{"formula": "freestanding HfO2 membrane with (011) faces and 8 cation layers, derived from the polar oIII polymorph (Pca2_1)", "case": "polar axis: c, adsorbate: O as peroxide, atoms added per face per cell: 3, cell area: 37 Å²", "xc": "LDA on r2SCAN+rVV10 geometries", "remark": "not checked against measurements", "energy of the crystal that it was cut from relative to the bulk monoclinic (P21/c) phase [meV per cation]": 48.6, "vacuum level at the polarization's positive face minus that at its negative face [eV]": -1.10}
{"formula": "a free-standing (101) film of 6 cation layers cut from polar orthorhombic (Pca21) ZrO2", "case": "polar axis c, bare", "xc": "r2SCAN on r2SCAN+rVV10 geometries", "remark": "not checked against measurements", "energy of the crystal that it was cut from relative to the bulk monoclinic (P21/c) phase [meV per cation]": 50.0}